PBEsol + Kubo-Greenwood predicts that a random distribution of Ti on the Si sublattice of TiSi2 (titanium disilicide) [Fddd, No. 70] (4% of Si sites, equivalent to 2.9 per 100 total lattice sites, no thermal vibrations, isotropic average) (remark: not checked against measurements) has a residual resistivity ρ_0 of 72.8 μΩ-cm and a ρ_res/c (c = defect concentration) of 25 μΩ cm per % of sites.
harmonic transition-state theory on optB88-vdW//rev-vdW-DF2 gives the reaction CH2OH* → CHOH* + H* on Ru/Si-terminated CsCl-type RuSi(110) (remark: the same calculation in rev-vdW-DF2 missed its lab check on barriers) a log10(k_f/s⁻¹) at 200 °C of 6.8, a log10(k_f/s⁻¹) at 300 °C of 8.0, a log10(k_f/s⁻¹) at 400 °C of 8.7 and a log10 of the reverse rate constant in s⁻¹ at 300 °C, per site at unit coverages of 7.3.
r2SCAN+rVV10 gives a surface N atom (bonded to H and 2 Si; 0.3 Å below the adsorbate-free surface's top heavy atom) beside reacted HBr (split into Br (on Si) and H (on N)) on clean β-Si3N4(0001) surface (adsorbate coverage of 0.67 per nm²) (remark: the surface is metastable, as it has a lower form; other products may be lower) a nitrogen–hydrogen bond length of 1.01 Å, a shortest N–Si bond length of 1.71 Å and a d_max(N–Si) of 1.72 Å.
optB88-vdW//rev-vdW-DF2 gives the reaction HCOOH* → CHOH* + O* on Cu(111) (remark: the same calculation in rev-vdW-DF2 missed its lab check) a barrier height from the adsorbed reactant to the transition state of 1.86 eV and a TS energy vs. gas-phase reactant of 1.39 eV.
transition-state theory on r2SCAN-D4//PBE0-D3(BJ) gives the gas-phase reaction Ti(NMe2)4 → TiH(NMe2)3 + MeN=CH2 (remark: not checked against measurements) a log10[k∞(200 °C)/s⁻¹] of -9.3, a log10[k∞(300 °C)/s⁻¹] of -5.3 and a log10[k∞(400 °C)/s⁻¹] of -2.6.
r2SCAN ΔSCF predicts that an O atom (neighbours Zn at 1.93 Å (which has 4 O), Zn at 1.95 Å (3 O), In at 2.01 Å (5 O); 2.89 Å from the defect) at an O vacancy holding one H (charge +1; as H on metal; the missing O was bonded to 4 Zn; nearest metals Zn at 1.8 Å, Zn at 1.8 Å, Zn at 2.4 Å, Zn at 2.9 Å and Zn at 3.1 Å) in amorphous indium zinc oxide with an atomic In:Zn ratio of 1:5 (remark: not checked against measurements; a learned potential made the glass; without the cell's charged background, about 0.2 eV higher per unit of positive charge) has an O 1s core-level binding energy shift relative to the O average in the defect-free film of -0.84 eV.
ωB97M-V/SMD//B3LYP-D4 with 12 explicit outer waters predicts that the aqueous equilibrium C4H6NO4⁻ ⇌ C4H5NO4²⁻ + H⁺ (ligand, in any protonation state: iminodiacetate) (remark: the method's mean absolute error on like measurements is 1.1 log units; a structure keeps a stray imaginary mode) has a negative base-10 logarithm of the acid dissociation constant at 25 °C of 8.2 and a standard reaction Gibbs energy at 25 °C of 46.6 kJ mol⁻¹.
RPBE-D3//r2SCAN+rVV10 gives O3 adsorbed on fluorinated rutile TiO2(110), with 5.2 terminal F and 5.2 bridging F per nm² (coverage 0.87 per nm², intact) (remark: not checked against measurements; depends on the slab's thickness; the surface is metastable, as it has a lower form) an adsorption energy (negative if bound) of -0.12 eV.
optB88-vdW//rev-vdW-DF2 gives dissociation of adsorbed cyclo[C(CH2)CHCHCHCH] into cyclo[C(CH)CHCHCHCH]* and H* on Ir(211) (remark: the same calculation in rev-vdW-DF2 missed its lab check) a barrier height from the adsorbed reactant to the transition state of 0.95 eV and a TS energy vs. gas-phase reactant of -2.90 eV.
LAK on r2SCAN geometries predicts that a Ga atom (bonded to 5 O; 3.27 Å from the defect) at an O vacancy holding two H (charge 0; as two H on metals; the missing O was bonded to 3 In and 1 Zn; nearest metals In at 2.1 Å, In at 2.3 Å, Zn at 2.3 Å, In at 2.4 Å and Zn at 2.9 Å) in glassy InGaZnO4 (remark: such values missed their lab check; a learned potential made the glass; includes a lasting rearrangement of the glass) has a C_Q (e²qQ/h) of ⁷¹Ga of -21.5 MHz.
ωB97X-D3(BJ) predicts that the product complex of the gas-phase silylation Pt(acac)2 + SiH4 → Pt(SiH3)(acac) + Hacac (singlet; Hacac: acetylacetone (enol), acac: acetylacetonate) has a hydrogen–oxygen distance for the bond that the reaction forms of 1.01 Å and a Mayer bond order of the new H–O bond made by the reaction of 0.76.
PBEsol ΔSCF on r2SCAN+rVV10 geometries predicts that an O atom (bonded to C, and to Si of the surface) of intact adsorbed acetone on dried a-SiO2 with strained, exposed Si atoms and 1.4 free OH groups per nm² (adsorbate coverage of 0.69 per nm²) (remark: its lab check passed, but had no case like this; one small patch, and a learned potential made the glass; the surface is metastable, as it has a lower form; at best metastable, as a reacted form is lower; less sure, as electrons probably drifted into a level that the hole pulls down) has an E_B(O 1s) (adsorbate-free surface E_vac = 0, calibrated to one experimental line) of 540.31 eV and an E_B(O 1s) − E_B(substrate O 1s) of 2.14 eV.
rev-vdW-DF2 gives CH3CH2OH* → CH3CHOH* + H* on Co(0001) (remark: this method missed its lab check) a barrier height from the adsorbed reactant to the transition state of 0.83 eV and a TS energy vs. gas-phase reactant of 0.19 eV.
LAK on r2SCAN geometries predicts that silicon-doped SnO2 (P42/mnm) with [Si_Sn] = 5.7×10²⁰ cm⁻³ (2.08% of that sublattice) (periodic charge-neutral doping, pristine r2SCAN lattice constants, SOC not included) (remark: not checked against measurements) has a change in energy with doping of the lowest level arising from valence band edge splitting of -0.148 eV, a spectral weight of the lowest sublevel of the split valence band edge of 20 %, a shift caused by doping in the second lowest of the levels split from the top of the valence band of 0.099 eV and a spectral weight in the next-to-lowest level arising from valence band edge splitting of 78 %.
RPBE-D3//r2SCAN+rVV10 gives trisilylamine adsorbed on bare monoclinic HfO2(-111) (coverage 0.76 per nm², reacted: split into SiH3 (on O) and Si2NH6 (on Hf), 1 Si-N bond opened) (remark: not checked against measurements; other products may be lower) a reactive adsorption energy E_ads vs. gas-phase adsorbate (more negative = stronger binding) of -2.15 eV.
DFT (r2SCAN) predicts that the Σ19 (532)[-111] symmetric tilt grain boundary in fcc Al has a radius of the largest empty sphere, measured to the nearest atom center of 2.33 Å.
HSE06 on r2SCAN+rVV10 geometries gives Be-substituted polar orthorhombic ZrO2 with Be on 6.25% of cation sites and 3.12% of the O sites vacant to compensate it (zero pressure, single Zr30Be2O62 SQS realization, lowest switching path found with all atoms free to move independently, 32 f.u.) a theoretical band gap (at the transition state) of 5.5 eV.
DFT (r2SCAN) predicts that the complex formed by the H interstitial and an O self-interstitial (H_i–O_i) in cubic indium sesquioxide (charge -1, atom: O with 1 H at 0.97 Å, 3 In at 2.19 to 2.20 Å and 3 O at 2.43 to 2.44 Å, part of the defect) has an O Bader charge q (ground state) of -1.26 e and a shift in the QTAIM atomic charge of O from its value in the defect-free crystal of 0.03 e.
hybrid DFT (HSE06) predicts that the complex formed by a F-on-O substitution and the Al vacancy (FO–VAl) in α-aluminium oxide (charge 0, spin 1, about C1 symmetry, nucleus: O with 4 Al at 1.86 to 2.07 Å, 2.28 Å from the atom with the most spin) has a principal component of A(¹⁷O) with the smallest absolute value of -4.93 MHz, a ¹⁷O A-tensor eigenvalue of intermediate magnitude of -5.04 MHz, a principal component of A(¹⁷O) with the largest absolute value of -41.8 MHz and a core spin-polarisation contribution to A_iso(¹⁷O) of 10.0 MHz.
hybrid DFT (HSE06) gives the P vacancy (VP) in zinc-blende gallium(III) phosphide (charge +2, spin 1/2, about C3v symmetry, nucleus: Ga with 3 P at 2.31 Å, 4.32 Å from the atom with the most spin) (remark: this charge is never the stable one; the isotropic part lacks core polarization) an A_iso(⁶⁹Ga) of 35.0 MHz and an axial hyperfine coupling constant b of ⁶⁹Ga (with A∥ = a + 2b) of 23.5 MHz.
LC-ωPBE-D3(BJ)/SMD//B3LYP-D4 with no outer waters predicts that the aqueous conversion of [LaCl2(H2O)7]⁺ (capped square antiprismatic, singlet) to [LaCl2(H2O)6]⁺ (dodecahedral, singlet) (water gained or lost referenced to the liquid) (remark: not checked against measurements) has a standard Gibbs energy difference (products − reactants) at 25 °C of -5.6 kJ mol⁻¹.
DFT (r2SCAN) gives H interstitial in amorphous In-Ga-Zn-O (In:Ga:Zn = 1:2:1) (hydroxyl O bridging Ga at 2.05 Å, Zn at 2.07 Å and In at 2.28 Å, 2.34 Å between H and the next-closest O, defect in the -1 state) (remark: a learned potential made the glass; this method's wavenumbers just missed their lab check) a harmonic vibrational frequency of the O-H stretch of 3684 1/cm, a d(O–H) of 0.970 Å and a Bader charge of H of 0.57 e.
r2SCAN+rVV10 gives brookite TiO2 with 2 La for Ti and 1 O vacancy in 8 formula units (lowest arrangement found, stress-free, space group P1) (remark: not checked against measurements; the brookite cell is probably only metastable; the brookite cell is partly reconstructed; the brookite cell's phonons weren't tested) a lattice constant along the shortest axis of 5.212 Å, a middle lattice parameter of 5.639 Å, a length of the longest cell axis of 9.860 Å, a unit-cell volume per formula unit (V/Z) of 35.90 Å³ and a greatest distance of any atom from its ideal site of 1.13 Å.
rev-vdW-DF2 predicts that MoOBr* → MoO* + Br* on Mo(111) has a stretched Mo-Br bond length in the TS geometry (bond breaking) of 3.47 Å, a TS imaginary mode frequency with a frozen slab (absolute value) of 137 1/cm, a net Bader charge of the adsorbate at the transition state of -1.20 e and a ZPE correction to the forward barrier of -0.02 eV.
ωB97M-V//ωB97X-D3(BJ) predicts that gas-phase negative ion formation via e⁻ + OsOCl → OsO⁻ + Cl (remark: not checked against measurements) has a thermodynamic threshold energy at 0 K of 2.56 eV.
r2SCAN-D4//ωB97X-D3(BJ) predicts that gaseous In(allyl) (name: (allyl)indium) (remark: not checked against measurements; a structure keeps a stray imaginary mode) has a vertical ionization energy of 7.40 eV, an adiabatic ionization energy of 6.88 eV, a vertical electron affinity (VEA) of 0.26 eV and an adiabatic electron affinity of 0.31 eV.
PBE0-D4//rev-vdW-DF2 gives solid Hf2(NMe2)8 (molecular crystal, space group C2/c, 2 formula units per primitive cell) (remark: the same calculation in rev-vdW-DF2 missed its lab check on differences between like compounds; melting and decomposition are ignored; this method overstates metal-organics' vapor pressures, on average over tenfold; a very soft mode may overstate the entropy and pressure) a log10 of the -50 °C saturation vapor pressure in Pa of 2.5, a log10 of the 0 °C saturation vapor pressure in Pa of 5.8, a log10 of the 25 °C saturation vapor pressure in Pa of 7.0, a log10 of the 50 °C saturation vapor pressure in Pa of 8.1 and a T_sub(P_vap = 1 Torr) of 218 K.
binary-encounter-Bethe (BEB) theory on Hartree-Fock orbitals with an ωB97M-V threshold predicts that gaseous IrF4 (name: iridium tetrafluoride) (remark: not checked against measurements; Hartree-Fock's electronic state may differ from DFT's) has a total ionization cross section at an incident electron energy of 200 eV of 6.99 Å², a total ionization cross section at an incident electron energy of 500 eV of 4.73 Å² and a total ionization cross section at an incident electron energy of 1000 eV of 3.04 Å².
transition-state theory on r2SCAN+rVV10 gives the reaction Si-N + H2O → Si-OH + H-N of one molecule with one Si-N bond in Hf2Si2O5N2 with an amorphous structure (at one 1.69 Å bond picked as typical, with the attacked Si bonded to 3 O and 1 N, and the leaving N to 2 Si and 1 Hf at angles of 121° and 139° to the bond) (remark: not checked against measurements; a learned potential made the glass; other bonds change too; the search is unsure in glasses with a metal; the attacked bond doesn't fully break; no tunnelling or back reaction) a log10 of the rate in s⁻¹, normalized per bond, at the equilibrium gas loading for 1 bar and 400 °C of -10.1 and a log10 of the rate in s⁻¹, normalized per bond, at the equilibrium gas loading for 1 bar and 900 °C of -3.6.
PBE0-D3(BJ) predicts that gaseous Zr(NMe2)4(CO) has a smallest Zr-N interatomic distance, central atom to ligand of 2.059 Å, a longest center-to-ligand Zr-N distance of 2.072 Å, a distance from the central Zr to the ligand C atom of 2.590 Å, an intrinsic atomic orbital charge on the central Zr of 1.33 e and a Bader partial charge on the Zr centre of 2.41 e.
RPBE//rev-vdW-DF2 gives SiH2I2* → SiHI2* + H* on Co/Si-terminated CoSi(100) (remark: it probably has a faster way to split; an earlier saddle may be higher) a TS energy vs. gas-phase reactant of -0.61 eV.
optB86b-vdW gives a 5-layer stack of BN in Ab Bc Cb Ac Ca stacking (sites lettered from the bottom, anions in capitals) (remark: not checked against measurements) a vdW gap d_vdW between layers 1 and 2 from the bottom (atomic plane to atomic plane) of 3.259 Å, a vdW gap d_vdW between layers 2 and 3 from the bottom (atomic plane to atomic plane) of 3.267 Å, a vdW gap d_vdW between layers 3 and 4 from the bottom (atomic plane to atomic plane) of 3.248 Å and a vdW gap d_vdW between layers 4 and 5 from the bottom (atomic plane to atomic plane) of 3.271 Å.